{"formula": "Ca₂AuSi (calcium gold silicide)", "sg": "C2/m", "xc": "r2SCAN", "volume per atom [Å3/atom]": 24.8}